Simulation summary

Task: estimate the r2SCAN result for β-Ga2O3 (C2/m) with 8.33% Al occupancy of the Ga sublattice (N_Al = 3.2×10²¹ cm⁻³) (periodic array of neutral dopants, site beside 6 O, at the undoped r2SCAN lattice, site symmetry m) (remark: not checked against measurements; another form is close in energy, and other methods may prefer it).
Answer: mean nearest-neighbor distance of Al 1.937 Å, shortest nearest-neighbor distance of Al 1.884 Å, longest nearest-neighbor distance of Al 2.007 Å, displacement of Al from the lattice site 0.03 Å, mean nearest-neighbor distance of the replaced atom in the undoped host 1.998 Å and mean linear lattice strain if the cell were freed -0.381 %

Task: estimate the r2SCAN result for Ge (Fd-3m) with Al on 1.85% of the Ge sites (8.1×10²⁰ cm⁻³) (periodic array of neutral dopants, at the undoped r2SCAN lattice, site symmetry -43m) (remark: not checked against measurements).
Answer: mean nearest-neighbor distance of Al 2.447 Å, displacement of Al from the lattice site 0.00 Å and mean nearest-neighbor distance of the replaced atom in the undoped host 2.458 Å

Q: What does r2SCAN give for F-43m SiGe containing 2.2×10²⁰ cm⁻³ of Al_Si defects (0.926% of Si sites) (periodically doped ordered alloy, neutral dopants in the -43m-symmetric configuration, cell held at the pristine r2SCAN size and shape) (remark: not checked against measurements)?
A: The mean nearest-neighbor distance of Al is 2.439 Å, the displacement of Al from the lattice site is 0.00 Å and the mean nearest-neighbor distance of the replaced atom in the undoped host is 2.402 Å.

Q: What does r2SCAN give for F-43m SiGe containing 8.7×10²⁰ cm⁻³ of Al_Si defects (3.7% of Si sites) (periodically doped ordered alloy, neutral dopants in the -43m-symmetric configuration, cell held at the pristine r2SCAN size and shape) (remark: not checked against measurements)?
A: The mean nearest-neighbor distance of Al is 2.434 Å, the displacement of Al from the lattice site is 0.00 Å and the mean nearest-neighbor distance of the replaced atom in the undoped host is 2.402 Å.

Q: What does r2SCAN give for InGaZnO4 (R3m) with [Al_In] = 4.9×10²⁰ cm⁻³ (4% of all In sites) (crystal with Ga and Zn in separate layers, periodic array of neutral dopants, at the undoped r2SCAN lattice, site symmetry 3m) (remark: not checked against measurements)?
A: The mean nearest-neighbor distance of Al is 1.984 Å, the shortest nearest-neighbor distance of Al is 1.974 Å, the longest nearest-neighbor distance of Al is 1.995 Å, the displacement of Al from the lattice site is 0.01 Å and the mean nearest-neighbor distance of the replaced atom in the undoped host is 2.188 Å.

Q: What does r2SCAN give for SiGe:Al (F-43m, [Al] = 1.5×10²¹ cm⁻³, 6.25% of the Ge sublattice) (periodically doped ordered alloy, neutral dopants in the -43m-symmetric configuration, cell held at the pristine r2SCAN size and shape) (remark: not checked against measurements)?
A: The mean nearest-neighbor distance of Al is 2.422 Å, the displacement of Al from the lattice site is 0.00 Å and the mean nearest-neighbor distance of the replaced atom in the undoped host is 2.402 Å.